Simulation summary

Within harmonic transition-state theory on r2SCAN+rVV10//rev-vdW-DF2, the surface reaction CH2CC* → CHCC* + H* over θ-CuAl2(101) (Al/Cu termination) (remark: the same calculation in rev-vdW-DF2 missed its lab check on barriers; the surface itself rearranges; the barrier may be far too high, as the path may not begin at the reactant's lowest pose) is found to have a log10 of the rate constant of the forward reaction in s⁻¹ at 200 °C of 0.5, a log10 of the rate constant of the forward reaction in s⁻¹ at 300 °C of 2.8, a log10 of the rate constant of the forward reaction in s⁻¹ at 400 °C of 4.4 and a lg(k_rev/s⁻¹) at 300 °C, site-normalised, unit coverages of 3.3.
An O atom (bonded to 2 In and 2 Zn; 3.38 Å from the defect) at an O vacancy (charge +2; the missing O was bonded to 3 In and 1 Zn; nearest metals In at 2.0 Å, Zn at 2.3 Å, In at 2.4 Å, In at 2.7 Å and In at 3.5 Å) in amorphous indium-zinc oxide (1:3 In:Zn) was studied in LAK on r2SCAN geometries (remark: such values missed their lab check; a learned potential made the glass; includes a lasting rearrangement of the glass), where its nuclear quadrupole coupling constant C_Q of ¹⁷O equals 3.07 MHz.